Calculated properties

crystal  symmetry  observed  functional  result
Ni2TiGe  Fm-3m  -  DFT-r2SCAN  C_abs/V of a small sphere in water (400–700 nm) 7.8 μm²/μm³; C_abs/V of a small sphere in water (700–1350 nm) 6.2 μm²/μm³
Ag2HgSe2SiTe2  C2  -  r2SCAN+rVV10 shifted to the HSE06 gap  n∞ 3.05; high-frequency dielectric constant ε∞ 9.31; 589 nm refractive index 3.38; long-wavelength birefringence 0.035; birefringence (λ = 589 nm) 0.365; direct optical absorption onset E_onset at 1 μm⁻¹ 1.11 eV
GaLa3Sb  P2_1/m  -  r2SCAN+rVV10  total spin magnetic moment with spin-orbit coupling 1.52 μB per formula unit
EuCo2As2  I4/mmm  -  DFT-r2SCAN  Eu 5d orbital occupancy per atom 1.9; Eu 4f orbital occupancy per atom 6.8; centre of gravity of the occupied Eu 4f states with respect to the Fermi energy -0.39 eV; Co 3d orbital occupancy per atom 8.0; centre of gravity of the occupied Co 3d states with respect to the Fermi energy -1.92 eV; As 4s orbital occupancy per atom 1.5
GePtSe  P2_13  GePtSe (Pca21): density 10.57 g/cm³ (X-ray density)  DFT-r2SCAN  elastic shear modulus 78.5 GPa; E 197 GPa; Poisson's ratio 0.26; crystallographic density Dx 10.3 g/cm^3; B 135 GPa; universal elastic anisotropy (AU) 0.22
Br2ClTl  Pnna  -  r2SCAN+rVV10  Bader partial charge averaged over Tl sites 1.23 e; Bader partial charge averaged over Br sites -0.35 e; Bader partial charge averaged over Cl sites -0.52 e
HgCdSe2  Pmn21  -  r2SCAN+rVV10  DOS effective mass md* of the conduction band 0.022 m_0; effective density of states at the conduction band edge at 300 K 8.4e+16 cm^-3; CB1–CB2 separation 2.78 eV; hole effective mass mh* 0.67 m_0; hole density-of-states effective mass 1.2 m_0; valence-band effective DOS at 300 K 3.4e+19 cm^-3
O7SbSm3  Cmcm  -  DFT-r2SCAN  Sm 5d orbital occupancy per atom 1.2; normalized first moment of the occupied Sm 5d projected density of states about the VBM -2.39 eV; Sb 5s orbital occupancy per atom 0.7; normalized first moment of the occupied Sb 5s projected density of states about the VBM -7.91 eV; Sb 5p orbital occupancy per atom 1.1; normalized first moment of the occupied Sb 5p projected density of states about the VBM -4.57 eV